Ti2MnGa2 (space group P4/mbm, no. 127) was studied in r2SCAN, where its E_f equals -0.40 eV per atom.
Within r2SCAN, Zr2CoGe (space group P21/m, no. 11) is found to have an E_f of -0.59 eV per atom.
Within r2SCAN, CoNi2Sb6 (space group P-31m, no. 162) is found to have an E_f of -0.12 eV per atom.
RbCaIBr2 (space group P4mm) was studied in r2SCAN+rVV10, where its E_f equals -2.04 eV per atom.
TlBa2CuHgO5 (space group I4mm, no. 107) was studied in r2SCAN, where its E_f equals -1.55 eV per atom.
Within r2SCAN, Li3AgPu2Se6 (space group C2/m) is found to have an E_f of -1.36 eV per atom.
ScAgGa2 (space group Cmcm) was studied in r2SCAN, where its E_f equals -0.41 eV per atom.
Within r2SCAN+rVV10, Sr3AlSb3 (space group Pnma, no. 62) is found to have an E_f of -1.06 eV per atom.
Within r2SCAN, Ba2Pt6AlAs (space group R-3m, no. 166) is found to have an E_f of -0.83 eV per atom.
Y3Ni2RhIn3 (space group P-62m) was studied in r2SCAN, where its E_f equals -0.61 eV per atom.
C14H9MnO7 (space group P-1, no. 2) was studied in r2SCAN+rVV10, where its E_f equals -0.41 eV per atom.
Within r2SCAN, Ca4Pd3Ge (space group Pmm2) is found to have an E_f of -0.68 eV per atom.
Within r2SCAN, Mg2AgIn (space group I4/mmm, no. 139) is found to have an E_f of -0.14 eV per atom.
TaNb6Co6 (space group R-3m, no. 166) was studied in r2SCAN, where its E_f equals -0.10 eV per atom.
Within r2SCAN+U, FeTaMoO6 (space group P42nm) is found to have an E_f of -2.36 eV per atom.
Within r2SCAN, CdCrO4 (space group C2/m, no. 12) is found to have an E_f of -1.70 eV per atom.